Computed values

A (100) slab of C49 titanium disilicide [#63] (5.3 Å film) was studied in PBE, where its average nearest-neighbor distance ⟨d_NN⟩ equals 2.502 Å, its slab thickness between the outermost nuclei equals 3.910 Å and its min. internuclear distance equals 2.405 Å. Within MACE-MPA-0+D3(BJ) (machine-learned potential), Zn2Sn2Sb3P [#1] is found to have a volume of 28.5 Å³/atom. Within PBE+D3(BJ), Au at the Pb position in La2PbS4 [#122] (1 in 4) (remark: doubtful: it includes the strain energy of another functional's geometry) is found to have a ΔE_sub of 2.64 eV. Within PET-OMAD-S (machine-learned potential), a (110) slab of D03 TaW3 (6.7 Å film) is found to have a surface formation energy of 3.36 J/m2. A (10-10) slab of MgZnO2 [#166] (3.5 Å film) was studied in LDA (remark: doubtful: it includes the strain energy of another functional's geometry), where its surface formation energy equals 2.06 J/m2. Within vdW-DF2, a (110) slab of sodium thallide [#221] (16.3 Å film) is found to have a vacuum work function of 2.51 eV. Within PBE+D3(BJ), Bi substituting for Te (6-fold site) in Bi2Te3-type In2Te3 [R-3m] (8.33% Bi) is found to have a lattice parameter a of 4.301 Å, a lattice parameter c of 28.05 Å, an average distance from the impurity site to the 6 nearest atoms of 3.133 Å and a per-atom volume change ΔV/V_0 of -0.103 %. Within r²SCAN, a neutral Se monovacancy (13-fold site) in a sheet of SrHfSe6 (32-atom cell) (remark: doubtful) is found to have a vacuum work function of 4.83 eV. Within r2SCAN+rVV10, a neutral W self-interstitial in Nb2WMoSe8 [#25] (24-atom cell) is found to have a density of electronic states g(E) within roughly 0.4 eV on either side of the Fermi level of 0.376 states/eV per atom. Within vdW-DF-C09, a (010) slab of HfVSi4 [#38] (3.6 Å film) is found to have a vacuum work function of 4.44 eV. Within r²SCAN, Ge at the P position in hexagonal trisodium phosphide [#194] (1 in 6) is found to have a ΔE_sub of 2.05 eV. Within SCAN, a neutral Ag self-interstitial in Ag2Al5 [#166] (28-atom cell, Al-rich) (remark: doubtful: it includes the strain energy of another functional's geometry) is found to have a formation enthalpy of 2.61 eV. Pb substituting for In in In3GaN4 [P-43m] (1 in 12) was studied in PBEsol (remark: doubtful), where its ΔE_sub equals 1.77 eV. Within PBEsol, Ge at the Ga position (site 1 of 3) in AlGaAs2 [#8] (11.1% Ge) is found to have a computed largest gap near E_F of 0.388 eV and a computed ε(lowest unoccupied) − ε(highest occupied) of 0.000 eV. Within PBEsol, a (10-10) slab of Re2C [#194] (9.9 Å film) is found to have a vacuum work function of 4.74 eV. Pb4SSeTe2 [#25] was studied in PBE (remark: doubtful), where its CBM effective mass equals 0.15 m_0. A (110)-oriented slab of titanium(III) nitride (about 9 Å thick, with Cr for the outermost Ti) was studied in PBE, where its net magnetic moment μ equals 0.20 μ_B/atom. The (010) surface of WGeSi [Fmm2] (20.9 Å film) was studied in PBE, where its average nearest-neighbor distance ⟨d_NN⟩ equals 2.598 Å, its slab thickness between the outermost nuclei equals 19.20 Å and its min. internuclear distance equals 2.519 Å. A (010) slab of CoNiGeSi [#26] (5.9 Å film) was studied in PBE, where its surface formation energy equals 1.95 J/m2. Within r2SCAN+D3(BJ)-ATM, YPtGa3 [#119] is found to have a density of electronic states g(E) within roughly 0.4 eV on either side of the Fermi level of 0.364 states/eV per atom. Within PBEsol, a neutral Nb-on-W antisite defect (site 1 of 3) in NbW3Se8 [#25] (24-atom cell) is found to have a density of electronic states g(E) within roughly 0.4 eV on either side of the Fermi level of 0.353 states/eV per atom. Within HSE06@PBE, calcite (calcium carbonate) is found to have a computed electronic band gap of 7.21 eV. zinc-blende boron monophosphide [#216] was studied in PBEsol (remark: doubtful), where its ε_s equals 9.4. In experiments on it, the static permittivity is 11 (cubic, 298 K). In3GaN3As [Pm] was studied in WC, where its density of electronic states g(E) within roughly 0.4 eV on either side of the Fermi level equals 0.115 states/eV per atom. WMoN2 [#194] was studied in PBE, where its density of electronic states g(E) within roughly 0.4 eV on either side of the Fermi level equals 0.369 states/eV per atom. A neutral vanadium-on-Si antisite defect (9-fold site) in VPt2Si3 [#26] (24-atom cell, from the pure elements) was studied in r²SCAN (remark: doubtful: it includes the strain energy of another functional's geometry), where its formation enthalpy equals 1.28 eV. Within r²SCAN, a (100) slab of W2MoSi6 [#69] (4.5 Å film) is found to have a surface formation energy of 2.35 J/m2. A sheet of HfZrSe4 [C2/m] (4 layers) was studied in HSE06, where its conduction band minimum below the vacuum level equals 5.04 eV. Within PBE, a (0001) slab of MnCo2 [#164] (11.9 Å film) (remark: doubtful) is found to have a vacuum work function of 4.53 eV. Within PBEsol, Sn substituting for Sb in a sheet of LiSbSe2 (under +1% of biaxial strain in its plane, 12.5% Sn) (remark: doubtful) is found to have a vacuum work function of 4.75 eV. Within LDA, GeSb2Se2Te2 [R3m] is found to have a Voigt–Reuss–Hill shear modulus of 28.80 GPa, a modulus of elasticity (Hill average) of 71.41 GPa, an elastic stiffness constant C11 of 98.87 GPa, an elastic stiffness constant C12 of 25.45 GPa and an elastic stiffness constant C13 of 30.40 GPa. Within PBE, a neutral Ga monovacancy in wurtzite gallium monophosphide (36-atom cell) is found to have a total spin moment per cell of 0.965 Bohr magnetons and a largest atomic spin magnetic moment of 0.133 Bohr magnetons.